Calculations on Zr4CN2 (space group Imma) with MS1 (remark: doubtful: it includes the strain energy of another functional's geometry) yield a ΔH_mix relative to Zr4N3 (Cmmm) and Zr4C3 (Cmmm) of -19.34 meV per atom.